Computed values

GGA-PBEsol gives Cu2MnSnTe4 (I-42m) an atomic volume of 28.1 A^3/atom. DFT-LDA gives Nb2CN (I4/mmm) an electronic density of states near the Fermi level (within about 0.4 eV) of 0.450 states/eV per atom. DFT-LDA gives FeMoPBi (P3m1) (+3.38% shear strain between [0001] and [1-100]) (remark: doubtful) a total energy per atom referenced to zero strain of 5.508 meV/atom and a shear stress of 3.267 GPa. DFT-LDA predicts that PtNiGeSi (Pmn21) has a ρ_calc of 10.62 g cm⁻³, a mean nearest-neighbour distance of 2.382 angstrom, a lattice parameter a of 3.478 angstrom, a b of 5.485 angstrom, a c lattice constant of 5.809 angstrom and an avg. NN distance at the Pt site (10 neighbors) of 2.607 angstrom. PET-MAD-S 1.6 (machine-learned potential) predicts that tetragonal ordered Mg0.25Zn0.75Te (I-42m) (-0.8% uniaxial strain along [110]) has a total energy per atom referenced to zero strain of 0.314 meV/atom and an applied uniaxial stress (σ > 0 for tension) of -0.434 GPa. GGA-PBE predicts that trigonal C5Si (P3m1) (+1.5% biaxial strain in the (0001) plane) has a conduction-band effective mass of 0.43 m0. MEAM (force field) gives Co5Cu (P-3m1) (+1.6% biaxial strain in the (0001) plane) an atomic volume of 11.4 A^3/atom. PW91 predicts that orthorhombic ordered W0.5Mo0.5 (Cmmm) (+2% biaxial strain in the (010) plane, other dimensions held) has an electronic density of states near the Fermi level (within about 0.2 eV) of 0.563 states/eV per atom and a Fermi velocity averaged over the Fermi surface of 7.362 10⁵ m/s.